DFT results

DFT-HSE06 gives Te on O's site in monoclinic HfO2 (P21/c) (charge -1, spin 1/2, on the O site with 3 Hf at a mean 2.08 Å, about C1 symmetry, nucleus: O with 3 Hf at 2.05 to 2.24 Å, 2.24 Å from the atom with the most spin) a ¹⁷O hyperfine coupling (A$_{xx}$ + A$_{yy}$ + A$_{zz}$)/3 of -2.01 MHz, an anisotropic ¹⁷O hyperfine coupling constant b (A∥ = a + 2b) of -2.26 MHz, a ¹⁷O quadrupole coupling constant of 1.99 MHz, a quadrupolar asymmetry parameter η$_{Q}$ of 0.85, a ∫(ρ↑ − ρ↓) dV over the atom's Voronoi cell of 0.046 electrons and a PAW-sphere p spin population of the atom of 0.002 electrons.